Simulation summary

| Crystal | Space group | Functional | Remark | Result |
|---|---|---|---|---|
| NiTeI2 | P21/m | r2SCAN+U+rVV10 shifted to the HSE06 gap | - | refractive index at long wavelengths 2.92; electronic permittivity 8.52; refractive index at 589 nm 3.39; birefringence at long wavelengths 0.649; birefringence at 589 nm 1.264; onset of direct absorption at 1 per μm 0.88 eV |
| beta-SnB₄O₇ | - | r2SCAN | - | electron mass (along a) 0.65 m_e; electron mass (along c) 0.67 m_e; electron mass (along b) 0.74 m_e |
| TiP₂S₆ | Fdd2 | r2SCAN+rVV10 | - | energy above hull 0.0 meV/atom; cohesive energy 4.07 eV/atom; density 2.25 g/cm³ |
| Y₆Te₅S | C2/m | r2SCAN+rVV10 | - | mean Bader basin volume (Y) 17.1 Å³; mean Bader basin volume (Te) 40.2 Å³; mean Bader basin volume (S) 29.0 Å³ |
| Ag3GaAl | Cmcm | r2SCAN | - | formation energy 0.03 eV per atom |
| ScCa₂LiSe₄ | P2/m | r2SCAN + SOC | - | valence split off energy 0.40 eV; valence spin splitting 0.00 meV; valence spin splitting coefficient α 0.00 eV Å; conduction spin splitting 0.00 meV; conduction spin splitting coefficient α 0.00 eV Å |
| PdRhZr₄ | Cmmm | r2SCAN | - | states at the Fermi level 0.64 per eV per atom |
| FrRbO2 | C2/c | r2SCAN + SOC | - | valence spin splitting 0.00 meV; valence spin splitting coefficient α 0.00 eV Å; conduction spin splitting 0.00 meV; conduction spin splitting coefficient α 0.00 eV Å |
| Ta₄CSe₅ | C2/m | r2SCAN | - | reflectance (450 nm) 41 %; reflectance (550 nm) 42 %; reflectance (633 nm) 46 %; reflectance (650 nm) 46 % |
| Ga₅Pd₄La₂ | Fmmm | r2SCAN | - | reflectance (450 nm) 45 %; reflectance (550 nm) 52 %; reflectance (633 nm) 54 %; reflectance (650 nm) 54 % |
| Ga₄Ru₄Ca₃ | I4̄3m | r2SCAN | metallic, and in good metals electrons carry most of the heat | bulk over shear modulus 2.32; longitudinal sound speed 5.07 km/s; transverse sound speed 2.65 km/s; mean sound speed 2.97 km/s; Debye temperature 325 K; minimum lattice thermal conductivity 0.78 W/(m K) |
| Co₃O₂F₄ | P2₁/c | r2SCAN+U | - | bulk modulus 140 GPa |